Relaxed structures from a DFT study of Na on Zn's site at the perfect screw dislocation in ZnTe (F-43m)

They can include metastable forms and reference structures, such as a clean host or a free molecule. Learned potentials proposed many of the starting structures, and made any amorphous part.

The defect in the dipole's cell (NaTe288Zn287, charge -1), relaxed in r2SCAN:
576
Lattice="22.9788 -21.1906 2.1604 22.2197 21.1906 -2.162 0 0 17.2967" pbc="T T T"
Zn 32.446 11.052 -1.035
Te 14.893 10.078 -0.856
Zn 29.928 7.626 -0.773
Te 29.916 10.263 -0.823
Zn 14.91 7.431 -0.737
Zn 17.393 10.964 -0.682
Te 17.388 13.608 -0.684
Zn 27.391 14.606 -0.675
Te 27.441 6.671 -0.563
Te 22.411 10.14 -0.591
Zn 24.905 11.049 -0.623
Te 24.897 13.702 -0.582
Zn 19.876 14.516 -0.57
Te 19.929 6.576 -0.545
Zn 22.42 7.489 -0.507
Zn 19.951 3.929 -0.352
Te 19.855 17.162 -0.435
Zn 22.332 18.082 -0.394
Te 24.945 3.102 -0.291
Zn 27.427 4.017 -0.308
Te 22.246 20.725 -0.117
Te 22.618 -0.469 0.079
Zn 17.652 0.374 0.073
Zn 25.079 0.471 0.08
Te 15.208 -0.554 0.164
Te 30.036 -0.379 0.179
Te 6.11 3.158 0.331
Zn 22.708 -3.111 0.355
Te 27.757 -3.931 0.474
Zn 38.762 3.86 0.462
Zn 15.23 -3.172 0.563
Zn 30.271 -3.048 0.588
Zn 8.558 4.103 0.639
Te 36.287 2.947 0.679
Te 8.595 6.724 0.769
Te 32.823 -7.497 0.885
Zn 12.744 -6.667 0.958
Te 12.741 -4.034 0.968
Zn 33.695 7.517 0.965
Te 11.116 10.142 1.041
Zn 11.128 7.495 1.142
Te 33.736 10.172 1.075
Te 10.223 -7.482 1.237
Zn 35.356 -6.705 1.177
Te 35.363 -4.087 1.184
Na 31.252 3.915 1.289
Te 31.199 6.815 1.318
Zn 13.637 10.968 1.278
Te 13.686 2.944 1.424
Zn 28.667 11.099 1.383
Zn 7.663 -3.081 1.534
Te 16.163 6.529 1.465
Te 18.653 10.088 1.497
Te 26.17 10.191 1.528
Te 28.664 13.752 1.457
Zn 16.129 14.482 1.469
Zn 37.839 -3.177 1.564
Zn 18.658 7.437 1.592
Zn 26.18 7.537 1.597
Zn 21.146 10.998 1.566
Te 21.14 13.648 1.589
Zn 23.629 14.56 1.595
Te 5.149 -3.93 1.651
Zn 16.172 3.868 1.655
Te 23.685 6.627 1.665
Te 23.603 17.21 1.743
Te 21.224 3.055 1.847
Te 28.547 3.107 1.893
Zn 23.701 3.98 1.857
Te 37.832 -0.564 1.957
Te 7.425 -0.41 1.955
Zn 40.266 0.374 2.043
Zn 2.478 0.475 2.057
Zn 13.818 0.314 2.225
Zn 21.363 0.421 2.21
Te 18.907 -0.513 2.26
Te 26.312 -0.469 2.279
Zn 28.736 0.546 2.3
Te 21.627 -18.132 2.432
Zn 24.093 -17.2 2.431
Zn 9.687 0.696 2.439
Te 23.964 -4 2.542
Zn 18.968 -3.153 2.546
Te 40.099 2.999 2.549
Zn 4.843 4.045 2.508
Te 24.065 -14.557 2.624
Zn 26.449 -3.097 2.596
Zn 19.025 -13.757 2.694
Zn 26.547 -13.64 2.693
Zn 21.514 -10.196 2.721
Te 21.51 -7.549 2.698
Zn 23.997 -6.642 2.689
Te 16.493 -4.061 2.717
Te 16.539 -14.664 2.816
Te 19.026 -11.105 2.791
Te 26.548 -10.996 2.755
Te 29.047 -7.45 2.824
Zn 16.508 -6.698 2.823
Te 31.573 -3.919 2.827
Te 9.869 3.256 2.831
Zn 29.043 -10.093 2.893
Zn 14.02 -10.195 3.012
Zn 31.56 -6.57 2.995
Te 34.261 -0.549 3.017
Zn 34.968 3.903 3.023
Te 14.011 -7.553 3.085
Te 34.971 6.565 3.067
Zn 11.5 -3.088 3.162
Zn 34.119 -3.121 3.302
Zn 32.443 11.048 3.277
Te 36.611 -7.586 3.378
Zn 8.96 -6.577 3.447
Te 11.639 -0.496 3.446
Te 12.394 6.579 3.361
Zn 12.441 3.928 3.473
Zn 29.939 7.596 3.487
Te 14.895 10.077 3.472
Te 29.919 10.244 3.529
Te 8.97 -3.916 3.623
Zn 14.911 7.43 3.589
Zn 17.395 10.962 3.642
Te 17.391 13.606 3.642
Zn 27.391 14.605 3.647
Te 39.098 -4.072 3.738
Te 22.411 10.139 3.732
Zn 24.905 11.05 3.697
Te 24.897 13.702 3.741
Te 32.511 3.111 3.783
Te 19.928 6.576 3.78
Te 27.437 6.68 3.76
Zn 22.419 7.489 3.814
Zn 19.879 14.514 3.754
Zn 41.57 -3.155 3.902
Zn 3.867 -3.068 3.854
Te 17.473 2.998 3.881
Te 19.858 17.16 3.89
Zn 22.334 18.081 3.93
Zn 19.949 3.928 3.972
Zn 27.359 4.032 3.987
Te 24.905 3.097 4.074
Te 41.518 -0.514 4.185
Te 3.735 -0.421 4.18
Zn 36.428 0.292 4.211
Zn 43.968 0.423 4.237
Zn 6.171 0.543 4.174
Zn 32.392 0.606 4.22
Te 22.249 20.724 4.206
Te 22.609 -0.476 4.405
Zn 17.652 0.372 4.398
Zn 25.069 0.465 4.391
Te 15.207 -0.556 4.489
Te 30.042 -0.428 4.513
Te 25.361 -18.081 4.569
Zn 20.344 -17.259 4.63
Te 20.226 -4.035 4.722
Zn 22.704 -3.115 4.68
Te 6.112 3.158 4.655
Te 20.311 -14.612 4.83
Zn 22.792 -13.696 4.798
Te 27.743 -3.95 4.796
Zn 38.798 3.865 4.777
Te 27.815 -14.508 4.856
Te 22.788 -11.05 4.879
Zn 25.277 -10.14 4.91
Te 25.273 -7.495 4.867
Zn 20.248 -6.68 4.858
Zn 15.229 -3.174 4.889
Zn 30.253 -3.072 4.912
Zn 15.263 -13.776 5.018
Zn 17.76 -10.234 4.971
Te 17.761 -7.586 4.974
Zn 27.768 -6.594 4.958
Te 36.336 2.932 5.001
Zn 8.559 4.104 4.963
Zn 30.3 -13.604 5.066
Te 15.265 -11.117 5.141
Te 30.308 -10.968 5.081
Te 8.596 6.726 5.093
Te 32.822 -7.491 5.208
Zn 32.827 -10.137 5.318
Zn 12.743 -6.668 5.283
Te 12.739 -4.035 5.293
Zn 33.709 7.48 5.283
Te 11.116 10.145 5.364
Te 33.707 10.138 5.398
Zn 35.348 -6.68 5.501
Te 35.348 -4.055 5.503
Zn 11.129 7.498 5.465
Te 10.222 -7.487 5.562
Zn 13.635 10.977 5.599
Te 13.686 2.944 5.749
Te 31.178 6.72 5.652
Zn 28.659 11.11 5.706
Zn 31.153 4.093 5.801
Te 16.164 6.528 5.79
Te 18.654 10.088 5.822
Te 28.663 13.757 5.785
Zn 16.13 14.483 5.792
Zn 37.835 -3.179 5.892
Zn 7.663 -3.082 5.858
Zn 18.658 7.437 5.917
Zn 26.172 7.548 5.908
Te 26.165 10.199 5.855
Zn 21.147 10.998 5.889
Te 21.141 13.648 5.913
Zn 23.63 14.56 5.919
Te 5.149 -3.931 5.976
Zn 16.172 3.866 5.98
Te 23.68 6.631 5.992
Te 28.691 3.155 6.138
Te 23.604 17.21 6.068
Te 21.205 3.051 6.183
Zn 23.668 3.985 6.202
Te 37.813 -0.563 6.284
Te 7.426 -0.41 6.28
Zn 40.254 0.372 6.371
Zn 2.481 0.475 6.38
Zn 13.818 0.313 6.55
Zn 21.36 0.417 6.535
Te 18.904 -0.518 6.587
Te 26.327 -0.428 6.595
Zn 28.77 0.54 6.593
Te 21.627 -18.133 6.756
Zn 24.093 -17.201 6.755
Zn 9.687 0.696 6.763
Zn 4.847 4.046 6.831
Te 24.066 -14.558 6.948
Te 23.978 -3.983 6.867
Zn 18.964 -3.159 6.872
Zn 26.465 -3.069 6.914
Te 40.104 2.999 6.878
Zn 19.03 -13.752 7.016
Zn 26.548 -13.64 7.018
Zn 21.518 -10.19 7.045
Te 21.516 -7.542 7.023
Zn 24.004 -6.63 7.014
Te 16.489 -4.07 7.042
Te 16.543 -14.662 7.137
Te 19.03 -11.101 7.115
Te 26.549 -10.997 7.08
Te 29.047 -7.45 7.15
Zn 16.498 -6.71 7.147
Zn 29.044 -10.094 7.219
Te 31.565 -3.923 7.15
Te 9.868 3.256 7.155
Zn 14.001 -10.22 7.333
Zn 31.561 -6.575 7.324
Te 34.217 -0.492 7.327
Zn 35.045 3.918 7.252
Te 14 -7.573 7.408
Te 34.987 6.574 7.39
Zn 11.5 -3.088 7.487
Zn 34.091 -3.085 7.615
Zn 32.444 11.044 7.604
Te 36.608 -7.575 7.697
Te 12.393 6.58 7.684
Zn 8.961 -6.577 7.77
Te 11.639 -0.496 7.771
Zn 12.44 3.928 7.797
Zn 29.918 7.587 7.834
Te 14.895 10.078 7.791
Te 29.921 10.229 7.84
Te 8.97 -3.917 7.948
Te 32.467 3.27 7.94
Zn 14.91 7.431 7.911
Zn 17.394 10.964 7.966
Zn 24.901 11.053 8.024
Te 17.39 13.608 7.965
Zn 27.389 14.608 7.974
Te 39.099 -4.072 8.061
Te 19.928 6.576 8.106
Te 27.428 6.682 8.076
Zn 22.417 7.494 8.139
Te 22.409 10.143 8.059
Te 24.896 13.704 8.068
Zn 19.878 14.515 8.077
Zn 41.573 -3.156 8.224
Zn 3.867 -3.068 8.178
Te 17.469 2.997 8.21
Te 19.858 17.16 8.214
Zn 32.274 0.722 8.34
Zn 19.941 3.929 8.308
Zn 27.433 4.039 8.276
Zn 22.333 18.081 8.254
Te 24.963 3.108 8.372
Te 41.521 -0.515 8.504
Te 3.735 -0.422 8.505
Zn 36.418 0.324 8.525
Zn 6.171 0.543 8.499
Te 22.248 20.725 8.53
Zn 43.971 0.422 8.558
Te 22.618 -0.467 8.729
Zn 17.651 0.371 8.724
Zn 25.076 0.474 8.718
Te 15.206 -0.559 8.813
Te 30.021 -0.406 8.828
Te 25.365 -18.081 8.892
Zn 20.35 -17.258 8.957
Te 20.231 -4.03 9.046
Zn 22.71 -3.109 9.004
Te 6.111 3.158 8.98
Zn 22.795 -13.693 9.122
Te 27.751 -3.933 9.12
Zn 38.783 3.871 9.093
Te 20.312 -14.611 9.153
Te 27.817 -14.507 9.181
Te 22.79 -11.046 9.202
Zn 25.28 -10.134 9.233
Te 25.277 -7.487 9.191
Zn 20.25 -6.675 9.182
Zn 15.229 -3.176 9.213
Zn 30.266 -3.069 9.24
Zn 15.278 -13.763 9.338
Zn 17.763 -10.228 9.294
Te 17.763 -7.582 9.298
Zn 27.773 -6.583 9.281
Te 36.301 2.947 9.305
Zn 8.559 4.103 9.288
Zn 30.301 -13.603 9.391
Te 30.31 -10.966 9.406
Te 8.596 6.724 9.417
Te 15.266 -11.11 9.464
Te 32.825 -7.488 9.534
Zn 32.83 -10.136 9.643
Zn 12.742 -6.674 9.605
Te 12.739 -4.04 9.617
Zn 33.722 7.488 9.615
Te 11.117 10.145 9.688
Te 33.711 10.143 9.724
Zn 35.346 -6.661 9.817
Te 35.339 -4.031 9.813
Zn 11.129 7.497 9.79
Te 10.22 -7.492 9.885
Zn 13.636 10.977 9.918
Te 31.182 6.743 9.981
Zn 28.663 11.097 10.027
Te 13.682 2.942 10.073
Zn 31.141 4.121 10.08
Te 16.162 6.528 10.113
Te 18.652 10.089 10.146
Te 28.664 13.748 10.105
Zn 16.127 14.49 10.114
Zn 37.832 -3.171 10.209
Zn 7.663 -3.082 10.182
Zn 18.656 7.439 10.242
Zn 26.172 7.545 10.243
Te 26.167 10.195 10.177
Zn 21.143 11.001 10.215
Te 21.139 13.65 10.238
Zn 23.627 14.561 10.244
Te 5.149 -3.93 10.301
Zn 16.165 3.867 10.305
Te 23.683 6.631 10.314
Te 23.603 17.211 10.392
Te 21.233 3.058 10.5
Te 28.697 3.168 10.459
Zn 23.71 3.986 10.512
Te 37.814 -0.554 10.589
Te 7.426 -0.411 10.604
Zn 40.259 0.372 10.687
Zn 2.479 0.477 10.704
Te 18.91 -0.513 10.91
Te 26.334 -0.419 10.922
Zn 13.817 0.312 10.873
Zn 21.366 0.423 10.86
Zn 28.773 0.555 10.932
Te 21.639 -18.133 11.077
Zn 24.102 -17.198 11.078
Zn 9.688 0.695 11.088
Te 23.983 -3.978 11.191
Zn 18.968 -3.154 11.196
Zn 26.471 -3.063 11.243
Te 40.115 3.002 11.178
Zn 4.844 4.046 11.157
Te 24.068 -14.555 11.271
Zn 19.034 -13.751 11.34
Zn 26.55 -13.637 11.341
Te 21.518 -7.539 11.346
Zn 24.007 -6.625 11.338
Te 19.03 -11.099 11.438
Te 26.551 -10.993 11.404
Zn 21.519 -10.187 11.369
Te 16.492 -4.067 11.366
Te 16.544 -14.658 11.46
Zn 29.045 -10.089 11.542
Te 29.049 -7.444 11.473
Zn 16.501 -6.706 11.472
Te 31.573 -3.916 11.477
Te 9.867 3.255 11.48
Zn 31.563 -6.571 11.649
Zn 35.041 3.933 11.574
Zn 14.007 -10.215 11.661
Te 14.002 -7.569 11.732
Te 34.246 -0.498 11.681
Te 34.996 6.585 11.72
Zn 11.499 -3.091 11.81
Zn 32.448 11.044 11.937
Te 36.609 -7.575 12.008
Zn 34.104 -3.086 11.955
Te 12.393 6.579 12.008
Zn 8.96 -6.582 12.095
Te 11.639 -0.499 12.094
Zn 12.439 3.928 12.122
Te 14.893 10.079 12.113
Te 32.473 3.275 12.16
Zn 14.909 7.432 12.234
Zn 29.922 7.594 12.181
Te 29.923 10.235 12.165
Te 8.97 -3.921 12.272
Zn 17.393 10.966 12.29
Te 17.388 13.61 12.287
Zn 27.387 14.611 12.291
Te 39.094 -4.064 12.381
Te 19.928 6.577 12.427
Te 27.433 6.686 12.407
Te 22.408 10.142 12.381
Zn 24.902 11.05 12.35
Te 24.896 13.702 12.39
Zn 19.876 14.517 12.402
Zn 41.569 -3.152 12.547
Zn 3.865 -3.064 12.501
Te 17.473 2.999 12.528
Zn 22.418 7.493 12.464
Te 19.856 17.163 12.537
Zn 19.948 3.93 12.62
Zn 27.448 4.046 12.624
Zn 22.332 18.083 12.578
Zn 32.292 0.735 12.651
Te 24.976 3.111 12.698
Te 41.518 -0.512 12.826
Te 3.734 -0.419 12.828
Zn 6.171 0.544 12.822
Zn 36.452 0.304 12.857
Zn 43.968 0.425 12.881
Te 22.246 20.726 12.853
Zn 17.652 0.373 13.046
Zn 25.081 0.477 13.049
Te 15.207 -0.557 13.136
Te 22.622 -0.464 13.053
Te 25.362 -18.08 13.219
Te 30.036 -0.391 13.151
Zn 20.36 -17.254 13.27
Zn 22.714 -3.106 13.329
Te 6.11 3.158 13.305
Zn 22.797 -13.691 13.445
Te 20.234 -4.027 13.37
Te 27.758 -3.926 13.447
Zn 38.833 3.881 13.396
Te 20.316 -14.608 13.476
Te 27.815 -14.507 13.505
Te 22.793 -11.043 13.525
Te 25.28 -7.483 13.515
Zn 20.253 -6.672 13.506
Zn 15.229 -3.174 13.536
Zn 17.767 -10.224 13.619
Zn 25.282 -10.131 13.557
Te 17.765 -7.578 13.622
Zn 27.776 -6.578 13.606
Zn 30.274 -3.061 13.567
Te 36.373 2.94 13.566
Zn 8.558 4.103 13.612
Zn 15.287 -13.758 13.666
Zn 30.3 -13.604 13.714
Te 30.309 -10.968 13.729
Te 8.595 6.724 13.741
Te 15.27 -11.105 13.791
Te 32.824 -7.491 13.857
Zn 12.743 -6.671 13.931
Te 12.739 -4.038 13.941
Zn 32.828 -10.138 13.967
Zn 33.732 7.48 13.962
Te 11.116 10.142 14.012
Zn 35.353 -6.683 14.137
Te 35.351 -4.061 14.135
Zn 11.128 7.495 14.114
Te 33.714 10.14 14.054
Te 10.222 -7.491 14.211
Zn 13.636 10.971 14.244
Te 31.19 6.743 14.31
Zn 28.655 11.118 14.346
Te 13.686 2.944 14.396
Zn 31.165 4.12 14.357
Te 16.163 6.53 14.436
Te 28.661 13.763 14.424
Zn 16.127 14.485 14.439
Zn 37.832 -3.167 14.537
Zn 7.663 -3.081 14.505
Te 18.652 10.09 14.469
Te 26.167 10.192 14.501
Zn 21.145 10.999 14.54
Te 5.147 -3.928 14.622
Zn 16.172 3.869 14.627
Te 23.682 6.63 14.636
Zn 18.657 7.439 14.565
Zn 26.176 7.538 14.584
Te 21.139 13.649 14.562
Zn 23.628 14.56 14.568
Te 23.602 17.211 14.716
Te 21.221 3.055 14.816
Te 28.718 3.18 14.804
Zn 23.693 3.984 14.828
Te 37.822 -0.554 14.934
Te 7.425 -0.41 14.928
Zn 40.259 0.378 15.013
Zn 2.478 0.476 15.028
Te 18.908 -0.513 15.233
Te 26.338 -0.416 15.247
Zn 13.819 0.314 15.197
Zn 21.364 0.421 15.184
Zn 28.778 0.564 15.26
Te 21.625 -18.131 15.405
Zn 24.091 -17.2 15.404
Zn 9.687 0.696 15.411
Te 23.986 -3.976 15.515
Zn 18.966 -3.154 15.519
Te 40.09 3.003 15.524
Zn 4.842 4.045 15.48
Te 24.065 -14.557 15.596
Zn 26.474 -3.059 15.57
Zn 19.038 -13.745 15.665
Zn 26.547 -13.64 15.665
Te 26.548 -10.996 15.727
Zn 21.523 -10.185 15.693
Te 21.521 -7.537 15.67
Zn 24.009 -6.623 15.663
Te 16.491 -4.066 15.689
Te 16.553 -14.651 15.787
Te 19.035 -11.094 15.762
Te 29.047 -7.45 15.796
Zn 16.501 -6.705 15.796
Te 31.575 -3.923 15.804
Te 9.868 3.256 15.804
Zn 35.156 3.865 15.813
Zn 29.043 -10.094 15.866
Zn 14.006 -10.213 15.989
Zn 31.559 -6.575 15.972
Te 34.293 -0.593 16.015
Te 35.004 6.547 16.049
Te 14.002 -7.568 16.057
Zn 11.501 -3.087 16.134
Te 32.677 3.126 16.206
Te 36.61 -7.583 16.337
Zn 34.125 -3.157 16.295
Te 12.393 6.579 16.333
Zn 8.961 -6.575 16.419
Te 11.64 -0.496 16.417
Zn 12.441 3.928 16.445
Te 8.971 -3.915 16.595
Te 39.098 -4.069 16.704
Zn 3.866 -3.068 16.827
Zn 32.299 0.666 16.843
Zn 41.57 -3.151 16.872
Te 17.475 3 16.852
Zn 6.17 0.543 17.147
Te 41.521 -0.511 17.15
Te 3.733 -0.421 17.153
Zn 36.427 0.335 17.215
Zn 43.971 0.424 17.207
Te 25.36 -18.08 17.542
Zn 20.338 -17.258 17.606
Te 20.23 -4.03 17.692
Te 20.311 -14.611 17.803
Te 27.814 -14.509 17.829
Zn 22.793 -13.694 17.771
Te 25.279 -7.487 17.839
Zn 20.251 -6.675 17.829
Te 22.79 -11.047 17.85
Zn 17.767 -10.226 17.942
Zn 25.28 -10.134 17.881
Te 17.765 -7.579 17.946
Zn 27.776 -6.581 17.929
Zn 15.269 -13.761 17.993
Zn 30.299 -13.606 18.038
Te 15.273 -11.105 18.114
Te 30.307 -10.97 18.053
Zn 32.826 -10.142 18.291
